Within DFT-r2SCAN, CsCoS2 (Cmce) is found to have a magnetic moment per atom of 0.00 Bohr magnetons per atom.

Within DFT-r2SCAN, U2Co2Al (P4/mbm) is found to have a magnetic moment per atom of 0.62 Bohr magnetons per atom.

beryllium carbonate (BeCO3) (P2_1) was studied in DFT-HSE06, where its magnetic moment per atom equals 0.00 Bohr magnetons per atom.

Within r²SCAN+rVV10, LiSr3BeAs3 (P21/m) is found to have a magnetic moment per atom of 0.00 Bohr magnetons per atom.

RhBe3 (P6_3/mmc) was studied in DFT-r2SCAN, where its magnetic moment per atom equals 0.00 Bohr magnetons per atom.

Within DFT-PBE, Ca4TiN4 (P-1) is found to have a magnetic moment per atom of 0.00 Bohr magnetons per atom.

Within r²SCAN+rVV10, Cd3AsI3 (P3m1) is found to have a magnetic moment per atom of 0.00 Bohr magnetons per atom.

Lu2TaN3I2 (R3m) was studied in r²SCAN+rVV10, where its magnetic moment per atom equals 0.00 Bohr magnetons per atom.

Within r²SCAN+rVV10, LiAlSe2 (Pna21) is found to have a magnetic moment per atom of 0.00 Bohr magnetons per atom.

Eu2TaO2N2 (I4/mmm) was studied in r²SCAN+rVV10, where its magnetic moment per atom equals 1.86 Bohr magnetons per atom.

cesium hydride (CsH) (Pm-3m) was studied in r²SCAN+rVV10, where its magnetic moment per atom equals 0.00 Bohr magnetons per atom.

Within DFT-r2SCAN, barium tetratitanate (BaTi4O9) (Pmmn) is found to have a magnetic moment per atom of 0.00 Bohr magnetons per atom.

titanium difluoride (TiF2) (Fm-3m) was studied in r²SCAN+U (remark: the magnetic order is undecided), where its magnetic moment per atom equals 0.67 Bohr magnetons per atom.

Within r²SCAN+rVV10, Y3Tc5NiSi6 (F222) is found to have a magnetic moment per atom of 0.00 Bohr magnetons per atom.

Within DFT-r2SCAN, U2NSe2 (Pmmn) is found to have a magnetic moment per atom of 0.98 Bohr magnetons per atom.

Within r²SCAN+U, Fe2VF6 (P4_2/mnm) is found to have a magnetic moment per atom of 0.00 Bohr magnetons per atom.

Within DFT-r2SCAN, LiSr3TaO6 (R-3c) is found to have a magnetic moment per atom of 0.00 Bohr magnetons per atom.

NaFeGeF7 (Imma) was studied in DFT-r2SCAN, where its magnetic moment per atom equals 0.00 Bohr magnetons per atom.

Within DFT-HSE06, barium triselenide (BaSe3) (P-42_1m) is found to have a magnetic moment per atom of 0.00 Bohr magnetons per atom.

Within r²SCANh, ScCrF5 (P-1) is found to have a magnetic moment per atom of 0.00 Bohr magnetons per atom.

Within DFT-PBE, NiTa2Te2 (P2/m) is found to have a magnetic moment per atom of 0.00 Bohr magnetons per atom.

MnClF2 (P4/mbm) was studied in r²SCAN+U, where its magnetic moment per atom equals 1.00 Bohr magnetons per atom.

CsCuO (I4/mmm) was studied in DFT-PBE, where its magnetic moment per atom equals 0.00 Bohr magnetons per atom.

Within DFT-r2SCAN, LaPt2Ge2 (P2_1/c) is found to have a magnetic moment per atom of 0.00 Bohr magnetons per atom.